Calculated properties

CuPt-ordered In0.5Ga0.5P / r²SCAN+rVV10 / heat of formation -0.39 eV per atom
Ga5Rh3 (P-1, triclinic) / r²SCAN+rVV10 / heat of formation -0.64 eV per atom
AcK2ClF4 (P4/mmm, tetragonal) / r²SCAN+rVV10 / heat of formation -3.61 eV per atom
PbGeTe2 (R3m, rhombohedral) / r²SCAN+rVV10 / heat of formation -0.23 eV per atom
FeGeS (P21/c, monoclinic) / r2SCAN meta-GGA / heat of formation -0.18 eV per atom
TlBaLaF6 (I4mm) / DFT (PBEsol) / heat of formation -3.47 eV per atom
CaY2C6 (I4/mmm) / DFT (PBEsol) / heat of formation -0.12 eV per atom
ZnVO6P (P1, triclinic) / r2SCAN meta-GGA / heat of formation -2.29 eV per atom
Ca3AlN3 (P21/c) / r2SCAN meta-GGA / heat of formation -1.21 eV per atom
ScOBr (Pmmn) / rev-vdW-DF2 / heat of formation -2.90 eV per atom
CaTe3 (P2), no spin / r²SCAN+rVV10 / heat of formation -0.91 eV per atom
Zr2InLu3F20 (P1, triclinic) / r2SCAN meta-GGA / heat of formation -3.97 eV per atom
AgMoO6As (Pna21, orthorhombic) / r2SCAN meta-GGA / heat of formation -1.47 eV per atom
BiBO3 (R3, rhombohedral) / HSE06 hybrid DFT / heat of formation -1.82 eV per atom
CrP3 (Pnma, orthorhombic) / r2SCAN meta-GGA / heat of formation -0.34 eV per atom
Hf3Ba5Sb2O15 (R3m, rhombohedral) / r2SCAN meta-GGA / heat of formation -3.07 eV per atom